DFT results

[rev-vdW-DF2] IrCoZn6 [Pmm2], point defect V_Zn× (site 1 of 4), periodic cell with 32 atoms: DOS within ~0.4 eV of EF = 0.439 states/eV per atom
[PBEsol] TiTaAlN [P-6m2], neutral N vacancy, 32-atom cell, from the pure elements (remark: doubtful): formation energy E_f = 3.4 eV
[PBEsol] BaSrAu4, (100) film, about 7 Å thick ({11-20} on the underlying hexagonal axes), with Ni for the outermost Au: DOS within ~0.2 eV of EF = 1.274 states/eV per atom, spin polarization near the Fermi level = -53.95 %, maximum spin magnetic moment on a single atom = 0.422 Bohr magnetons
[r2SCAN] NiAgCu4Al2 [R3m], point defect Al_Ag×, 32-atom simulation cell, with respect to the elemental phases: formation energy E_f = -0.7 eV
[MACE-MPA-0+D3(BJ) (machine-learned potential)] Cu3VSeS3 [R3m]: cell volume per atom = 19 Å^3/atom
[PBEsol] PbSnSSe [R3m], point defect S_i×, 32-atom simulation cell, with respect to the elemental phases: formation energy E_f = 1.5 eV
[r²SCAN+SOC] ScAuIn5 [P4/mmm], point defect Sc_In× (12-fold site), 28-atom simulation cell, with respect to the elemental phases (remark: doubtful: it includes the strain energy of another functional's geometry): formation energy E_f = -1.3 eV
[MACE-MPA-0 (machine-learned potential)] CrAl12 [Im-3]: K0 = 82 GPa